Simulation summary

Crystal; Space group; Case; Method; Result
Na2CS3; C2/c; neutral S-on-C antisite, 36-atom cell; HSE06; "calculated largest spacing between adjacent energy levels near the Fermi level 2.389 eV; calculated HOMO-LUMO gap 2.389 eV"
AsP3; Cm; sheet, 4 layers; HSE06+D3(BJ); calculated energy band gap 0.8 eV